According to revPBE, HfZr2Ti3H6 (Pm) (remark: doubtful: it includes the strain energy of another functional's geometry) has a ΔE_mix vs. Pm ZrTiH2 and Pm HfTiH2 of 1.098 meV per atom.